DFT results

| compound | symmetry | functional | result |
|---|---|---|---|
| BeCu2SiTe4 | No. 121 | HSEsol | magnetic moment 0.00 μB/atom |
| Al2MgSiP4 | No. 121 | G0W0@r²SCAN, before the exciton | computed band gap by G0W0, before the exciton 2.51 eV |